{"formula": "tetragonal Ca₄BiTe₂Br", "sg": "I4/mmm", "xc": "PBEsol+D3", "volume [Å³/atom]": 30.4}
{"formula": "rhombohedral BaCdS₂O₈", "sg": "R3̄", "xc": "hybrid DFT (HSE06)", "theoretical smallest direct gap [eV]": 6.703}
{"formula": "rhombohedral Ge₄SSeTe₂", "sg": "R3m", "case": "-0.5% biaxial strain in the (0001) plane", "xc": "HSE12s", "theoretical band gap [eV]": 0.42}
{"formula": "tetragonal Mg₂ScGe", "sg": "P4/mmm", "xc": "rVV10", "density of states within about 0.2 eV of the Fermi level [states/eV per atom]": 0.381, "mean Fermi velocity [10⁵ m/s]": 6.286}
{"formula": "γ-InSe", "sg": "R3m", "case": "+1.2% biaxial strain in the (0001) plane", "xc": "PET-OMat-S+D3(BJ) (machine-learned potential)", "lowest optical phonon at the zone centre (negative if imaginary) [cm⁻¹]": 42.93}
{"formula": "monoclinic AgHgInS₃", "sg": "Cm", "xc": "HISS+SOC", "theoretical band gap [eV]": 1.35}
{"formula": "tetragonal ordered Sn₀.₅Ge₀.₅As", "sg": "I4̄2d", "xc": "DFT (PBEsol)", "density [g/cm³]": 5.915, "mean distance to the nearest neighbour [Å]": 2.555, "lattice constant a [Å]": 6.911, "lattice constant c [Å]": 8.022, "mean distance from Sn to its 4 nearest neighbours [Å]": 2.842}
{"formula": "trigonal AgIn₂SnBi", "sg": "P3m1", "xc": "HISS", "theoretical band gap [eV]": 0.00}
{"formula": "monoclinic Ca₂SnGeSe₄", "sg": "P2/m", "case": "-2.25% biaxial strain in the (001) plane, other dimensions held", "xc": "DD-PBE0", "theoretical band gap [eV]": 1.45}
{"formula": "tetragonal ScPt₂Ga", "sg": "P4/mmm", "xc": "hybrid DFT (HSE06)", "elastic constant C13 [GPa]": 101.0, "elastic constant C33 [GPa]": 342.7, "elastic constant C44 [GPa]": 53.23, "Poisson's ratio (Hill average)": 0.346, "longitudinal speed of sound in a polycrystal [km/s]": 4.337, "transverse speed of sound in a polycrystal [km/s]": 2.102}
{"formula": "orthorhombic Sc₂AlSi₂", "sg": "Immm", "xc": "DFT (PBEsol)", "energy of formation [eV/atom]": -0.76}
{"formula": "monoclinic CsRbAu₂Cl₂F₄", "sg": "Cm", "xc": "HSEsol", "theoretical smallest direct gap [eV]": 2.664}
{"formula": "tetragonal ordered Cd₀.₂₅Zn₀.₇₅Te", "sg": "P4̄m2", "case": "-1.6% biaxial strain in the (001) plane", "xc": "SevenNet-0 (machine-learned potential)", "volume [Å³/atom]": 30.8}
{"formula": "trigonal BaLaAg₂Sn₂", "sg": "P3̄m1", "xc": "WC", "density of states within about 0.2 eV of the Fermi level [states/eV per atom]": 0.408}
{"formula": "Mg4AuCu", "sg": "I422", "xc": "SOGGA11", "volume [Å³/atom]": 19.9}
{"formula": "Sn2SiGe2", "sg": "R3m", "xc": "r2SCAN+SOC", "density of states within about 0.4 eV of the Fermi level [states/eV per atom]": 0.044, "energy of mixing from Sn2Si3 and Sn2Ge3 in the R3m structure [meV/atom]": 1.452}